Calculated properties

HSE06 ΔSCF on r2SCAN geometries predicts that an O atom (of a hydroxyl; neighbours Zn at 2.05 Å (which has 4 O), In at 2.12 Å (5 O); H at 0.967 Å; 0.97 Å from the defect) at interstitial H (charge +1; as a hydroxyl; nearest metals In at 2.5 Å, Zn at 2.6 Å, Zn at 2.8 Å, Ga at 2.9 Å and Zn at 3.2 Å) in low-density amorphous InGaZnO4 (5.53 g/cm³) (remark: a learned potential made the glass; without the cell's charged background, about 0.2 eV higher per unit of positive charge) has an O 1s core-level binding energy shift relative to the O average in the defect-free film of 1.39 eV.